Computed values

ZnNb₆Te₈ (space group P3̄); r2SCAN; electrons per atom (filled shells, Zn 3d) 10; band centre from the Fermi level (filled shells, Zn 3d) -6.52 eV; electrons per atom (filled shells, Nb 4d) 4.4; band centre from the Fermi level (filled shells, Nb 4d) -2.30 eV; electrons per atom (filled shells, Te 5s) 1.7; band centre from the Fermi level (filled shells, Te 5s) -11.82 eV